First-principles data

According to DD-r²SCAN, Cu on Cd's site in zinc-blende CdTe (F-43m) (in its lowest form at each charge) (remark: not checked against measurements) has a relaxation volume at charge -1, Fermi level at the top of the valence band of -23.6 Å³, a charge-state -1 relaxation volume, Fermi level pinned to the conduction band edge of -37.0 Å³, a ∂E^f/∂ε$_{biax}$, (001) plane, tensile ε > 0, q = -1, E$_F$ = VBM of 41 meV/% and a strain coefficient of the formation energy for uniaxial stress along [110], tension positive, charge state q = -1, E$_F$ = VBM of 20 meV/%.
According to PBEsol ΔSCF on r²SCAN+rVV10 geometries, a C atom (in C8H13Pt; bonded to 3 C and Pt) of the adsorbed product of the step Pt(MeCp)Me3 → Pt(MeCp)Me2* + Me* on adsorbate-free Rh(111) (1.01 nm⁻² coverage) (remark: its lab check passed, but had no case like this; the product may have lower forms; a charge-transfer final state, so the main line may lie higher) has a C 1s core-level binding energy relative to E$_F$ (calibrated against one experimental peak) of 284.09 eV.
At the PBEsol on HSE06 geometries level, a pair made of beryllium incorporated on the gallium sublattice and manganese incorporated on the gallium sublattice (Be$_{Ga}$–Mn$_{Ga}$) in GaN (charge +1, spin 1, about Cs symmetry, nucleus: Ga with 4 N at 1.92 to 2.02 Å, 3.16 Å from the atom with the most spin, mean of 2 alike) shows a nuclear quadrupole coupling constant (NQCC) of gallium-69 of 25.2 MHz and a Voronoi atomic spin population ρ of 0.012 electrons.
At the r²SCAN level, Ru substituted for Mo at the coincidence heterointerface between (110)-oriented tetragonal MoSi$_2$ and (0001)-oriented β-Si$_3$N$_4$ (lowest-energy site, one solute atom per 0.53 nm², 3:1 surface unit cell match, twist angle 29.9°, Si$_3$N$_4$ strain 3.1% and 2.8%) (remark: an idealized interface, with no sites tried inside the Si3N4) shows a smallest Ru-Si spacing around the Ru solute of 2.43 Å, a smallest Ru-Mo spacing around the Ru solute of 3.07 Å, a smallest Ru-N spacing around the Ru solute of 3.33 Å, a QTAIM charge of the Ru solute of -1.03 e, a Hirshfeld magnetic moment of the ruthenium solute of 0.00 Bohr magnetons and an atomic volume of the Ru solute (Voronoi) of 13.2 Å³.
At the PBEsol level, the band of the N-C stretch of CH3 bonded to N (one mode per cell) at the reacting site after the step NMe2* → NMe* + CH3* (earlier: NMe2 is adsorbed alone) on bare Mo(110) (1.1 nm² cell) (remark: the product may have lower forms) shows an average length of the stretching bonds of 1.458 Å.
At the ωB97M-V/SMD//B3LYP-D4 with 12 explicit outer waters plus a DLPNO-CCSD(T) correction found without them level, the aqueous equilibrium [Sb(OH)3] + Br⁻ + H⁺ ⇌ [SbBr(OH)2(H2O)] (remark: not checked against measurements, and ωB97M-V/SMD's mean absolute error on binding constants is 2.5 log units) shows a log K at 25 °C of 0.3.
According to r²SCAN, AlAs (F-43m) with a substitutional germanium concentration of 1.4×10²¹ cm⁻³ (6.25% of the arsenic sublattice) (without spin-orbit coupling, periodic arrangement of neutral dopant atoms, undoped bulk r2SCAN cell dimensions) (remark: the same calculation in HSE06 missed its lab check; the mass is rough, as the band is strongly mixed) has a hole optical effective mass of 0.556 m₀ and a ħω_p of 1.84 eV.
According to HSE06 ΔSCF on r²SCAN+rVV10 geometries, a C atom (in C8H25N4Zr; bonded to 3 H and N; one of 8 alike) of reacted Zr(NMe2)4 (turned into C8H25N4Zr (with H from the slab, on O)) on Si(100)(2×1) with 0.5 ML OH and 0.5 ML H paired on each dimer, with OH confined to one side of the row (0.85 nm⁻² coverage) (remark: not checked against measurements; the surface is metastable, as it has a lower form; other products may be lower) has a C 1s core-level shift (CLS) vs. gas-phase Zr(NMe2)4 C bonded to 3 H and N, mean of 8 alike atoms of -0.75 eV.
According to harmonic transition-state theory on optB88-vdW//rev-vdW-DF2, the elementary step O$_3$* + * → O$_2$* + O* on Ir(100) (remark: the same calculation in rev-vdW-DF2 missed its lab check on barriers; it probably has a faster way to split; no saddle, as the path falls straight to the products; a reactant or product has no intact minimum) has a log10 of the reverse rate coefficient in s⁻¹ per surface site at 300 °C, for unit coverages of the reacting species of -8.0.
According to HSE06 + one-dimensional multiphonon theory, Si on C's site next to interstitial F in 4H-SiC (P63mc) (on the quasi-cubic site of C, net spin 1 μB at charge +2 and 0 μB at charge +1, in a metastable form at charge +1) (remark: one charge is never the lowest (negative U); the carrier changes its orbital on the way; from an extrapolated curve; such values missed their lab check badly, and real capture can be far faster) has a hole capture cross-section σ$_p$ at 300 K via direct multiphonon emission, defect charge q = +1 before capture of 3.2e-18 cm², a hole capture cross-section σ$_p$ at 150 K via direct multiphonon emission, defect charge q = +1 before capture of 4.4e-19 cm², a hole capture cross-section σ$_p$ at 450 K via direct multiphonon emission, defect charge q = +1 before capture of 8.2e-18 cm², a hole capture coefficient C$_p$ at 300 K by direct multiphonon capture, initial charge state +1 of 2.9e-11 cm³/s and a thermal activation energy of σ$_p$ near 300 K, hole capture by the defect in charge state +1 of 0.07 eV.
According to ωB97M-V/SMD//B3LYP-D4, the reaction Ge(OH)F$_2$-GeH$_3$ + H2O (Ge-Ge cleavage, aqueous, Ge cluster model) (in pure water, 3 extra waters treated explicitly, direct reaction without adduct formation, not the most favorable pathway found) (remark: this method missed its lab check; ωB97M-V's barriers for Ge and SiGe are far above those from measured etch rates) has a free energy of activation ΔG$_{act}$ (25 °C, max. rise from reactants or any prior minimum) of 181.3 kJ/mol.
According to r²SCAN on r²SCAN+rVV10 geometries, a Cl atom (bonded to Mo, and to Si of the surface; one of 2 alike) of intact adsorbed MoCl5 on uncovered (111) face of CoSi$_2$ with a terminal silicon–cobalt–silicon trilayer (0.91 nm⁻² coverage) (remark: at best metastable, as a reacted form is lower) has a ground-state Bader charge of Cl of -0.65 e, a Bader charge on core-ionised Cl, counting the hole's positive charge of -0.07 e, a number of electrons gained by the adsorbate on core-hole formation from Bader analysis, which overestimates the charge transfer of 0.57 and a CLS_max − CLS_min for Cl 2p3/2 over like atoms (initial state) of 0.09 eV.